Computed values

formula  space group  theory  bulk modulus [GPa]
Pb8SeSTe6  P-1  DFT-LDA  51
Ru$_{2}$CoAl$_{2}$  I4/mmm, no. 139  PET-OMat-S (machine-learned potential)  173
YLuCl2Br4  C2  r²SCAN+D3(BJ)  12
YLuS3  Cmcm  GGA-PBEsol  86
Mg$_{3}$PtAl$_{3}$Ge$_{2}$  P$\bar{6}$2m, no. 189  PET-OMAD-S (machine-learned potential)  82
Ni$_{10}$HgAu  C2/m, no. 12  SevenNet-0 (machine-learned potential)  182
Sc$_{6}$Ga$_{2}$N  Fm$\bar{3}$m, no. 225  GGA-PBEsol  86
Ag$_{6}$NiRh$_{2}$Au$_{3}$  Cmmm, no. 65  r²SCAN  135
Ag$_{7}$Cu$_{3}$  P4mm, no. 99  GGA-PBEsol  130
Sc$_{4}$C$_{2}$SbTe  P$\bar{6}$m2, no. 187  GGA-PBEsol  107
K2AlGaSe4  C2  r²SCAN  17
RuPd8  I4/mmm  PET-OMat-S (machine-learned potential)  150
CsMnVCl$_{6}$  P312, no. 149  MACE-MPA-0 (machine-learned potential)  17
Ti$_{2}$WSi$_{2}$  P4/mbm, no. 127  GGA-PBEsol  193
Cs$_{2}$NiH$_{4}$  I4/mmm, no. 139  MACE-MPA-0 (machine-learned potential)  18
VMo$_{2}$  C2/m, no. 12  PET-MAD-S 1.6 (machine-learned potential)  188
HfPdNiAl  P$\bar{6}$m2, no. 187  PET-OMat-S (machine-learned potential)  151
ZnCdSn$_{2}$Sb$_{4}$  I$\bar{4}$, no. 82  GGA-PBEsol  45
Sc$_{3}$Ru$_{2}$Ga  P4/mmm, no. 123  HSE  126
Al$_{5}$P$_{2}$As$_{2}$Sb  Cm, no. 8  GGA-PBEsol  73
GaSn$_{2}$Sb  I$\bar{4}$2d, no. 122  GGA-PBEsol  44
MgHgO$_{2}$  R$\bar{3}$m, no. 166  GGA-PBEsol  103
Y$_{2}$C$_{3}$N$_{6}$  C2/m, no. 12  MACE-MPA-0 (machine-learned potential)  113
Ti$_{5}$Pd  P2/m, no. 10  r²SCAN  130